First-principles data

With PBEsol, we obtain for the (112) face of CoSi2 (cobalt disilicide) (fluorite structure, unreconstructed, terrace ending in a whole Si-Co-Si layer, vicinal to (111), second lowest-energy edge termination in PBEsol at midway chemical potentials, whose least coordinated atom is Si with 5 neighbours, stoichiometric) (remark: not checked against measurements) a specific surface energy of 2.22 J/m².
With r2SCAN+rVV10, we obtain for a free-standing ZrO2 slab (parent phase: antipolar orthorhombic Pbca, orientation: (211), cation layers: 2) (indexed on a 10.1 × 5.3 × 5.1 Å cell, bare) (remark: not checked against measurements; it may have no barrier to the lower form; only metastable) a specific surface energy (mean of both faces) of 1.47 J/m², an energy with respect to the bulk monoclinic (P21/c) phase of 1061.6 meV per cation, a relative energy (vs. this slab's lowest-energy structure found) of 8 meV per cation and an absolute value of the vacuum-level discontinuity across the film of 0.00 eV.